First-principles data

Ni3PtSi8 (Pm-3m) by r2SCAN -> transverse acoustic velocity vT in polycrystalline form 2.810 km s⁻¹, Debye characteristic temperature from elastic data 393.1 K
KLi2LuSb2 (P-3m1), Mg substituting for Li, 1 in 18 by HSE06 -> energy of substitution 1.27 eV
Fe2Co5Ni2Pd3 (C2/m) by PBEsol -> cell volume per atom 11.7 A^3/atom
La2WN4 (Fddd) by PET-MAD-S 1.6+D3(BJ) (machine-learned potential) -> cell volume per atom 16.8 A^3/atom
Ga6P5As (P31m), Si at the P position (Si_P) (site 2 of 2), 1 in 15 by PBEsol+D3 (remark: doubtful: it includes the strain energy of another functional's geometry) -> energy of substitution 1.67 eV
KInO2 (P6_3/mmc) by PBEsol -> GH 49.56 GPa, Young's modulus (Voigt–Reuss–Hill average) 126.7 GPa, elastic stiffness constant C11 186.1 GPa, elastic stiffness constant C12 73.80 GPa, elastic stiffness constant C13 44.94 GPa
Ni4Cu3Zn (I4/mmm) by r2SCAN+rVV10 -> E_f 0.00 eV/atom
SrCa3Sn4O12 (Pm), Al substituting for Sn (site 2 of 2), 1 in 8 by PBEsol -> energy of substitution -0.98 eV
Sr5O4 (101) (I4/m), 8.8 Å film by r2SCAN+D3(BJ)-ATM -> vacuum work function 2.79 eV
In5N2P2Sb (100) (I-4m2), 7.8 Å film by PET-OMAD-S (machine-learned potential) -> surface energy σ 0.57 J m⁻²
K2AuBi (Cmcm), Ge at the Bi position (Ge_Bi), 1 in 8 by RS-DDH -> calculated largest energy gap near the Fermi level 0.857 eV, calculated HOMO-LUMO energy gap ΔEHL 0.857 eV, net magnetic moment of the simulation cell (spin only) 1 Bohr magnetons, highest spin magnetic moment among all atomic sites 0.203 Bohr magnetons
Sn4Te5 (P-3m1), S substituting for Te (site 1 of 3), 20% S by r2SCAN -> DOS within ~0.4 eV of EF 0.417 states/eV per atom
NaAuSe2 (P2_1/c), neutral Au vacancy defect (Vac_Au), 32-atom cell by r2SCAN -> net magnetic moment of the simulation cell (spin only) 1 Bohr magnetons, highest spin magnetic moment among all atomic sites 0.202 Bohr magnetons
Sc4RhCu2Ga (R-3m) by r2SCAN -> DOS within ~0.2 eV of EF 0.590 states/eV per atom
ordered Cd0.8Zn0.2S0.6Se0.4 (010) (Cm), 4.1 Å film by PET-MAD-S 1.6 (machine-learned potential) -> surface energy σ 0.34 J m⁻²
Mo3RuN4 (P-6m2), Nb substituting for Mo (site 1 of 4), 16.7% Nb by PBEsol (remark: doubtful: a reported test of magnetic order or of stability may not show what is said of it) -> DOS within ~0.4 eV of EF 0.564 states/eV per atom